First-principles data

Crystal	Symmetry	Case	Theory	Remark	Surface formation energy [J m-2]
rhombohedral YI₃ (yttrium iodide)	#148	(0001) surface	r²SCAN+D4	-	0.07
tetragonal Sr₃Sn₂O₇(001) slab	#139	-	r2SCAN	-	0.86
Zr5CuSn3	P63/mcm	(11-22) surface	r2SCAN	-	1.59
orthorhombic Sr₂Y₂RhPd₃(001) slab	#25	-	r2SCAN	-	0.36
orthorhombic BaIn₂Te₄(010) slab	#66	-	r²SCAN+rVV10	-	0.43
Nd4N2Se3	C2/m	(10-1) surface	r2SCAN	-	0.76
tetragonal BaPt₂Al₂(001) slab	#139	different surface termination	r2SCAN	-	0.99
trigonal CsLaCu₂Sb₂(0001) slab	#164	-	r2SCAN	-	0.36
CsIr2AsP	I4mm	(001) surface, another cut	PBE	-	0.37
antiperovskite Ca3PbO	Pm-3m	(110) surface, another cut	r2SCAN	may be polar	1.33
orthorhombic SrNiSi(101) slab	#62	without spin polarization	r2SCAN	-	0.64
rhombohedral Th₂CN(10-17) slab	#166	-	r2SCAN	-	1.17